Computed values

gaseous CH2ClCH2Cl, name: 1,2-dichloroethane by ωB97X-D3(BJ) -> Hirshfeld charge on each Cl atom -0.06 e, Hirshfeld charge on each CH2 group 0.06 e
gaseous Cl2, name: chlorine by ωB97X-D3(BJ) -> Hirshfeld charge on each Cl atom 0.00 e